{"compound": "Al₄Co₃", "space_group": "R-3m", "system": "(0001) facet, 12.8 Å slab", "method": "HSE", "calculated energy gap [eV]": 0.00}
{"compound": "Pt₄RhCuTi₆", "space_group": "I4/mmm", "method": "LDA", "calculated energy gap [eV]": 0.00}
{"compound": "Mn₂TmGe₂", "space_group": "I4/mmm", "method": "HSE", "calculated energy gap [eV]": 0.00}
{"compound": "GaNi₆Fe", "space_group": "P4/mmm", "method": "GGA-PBEsol", "calculated energy gap [eV]": 0.00}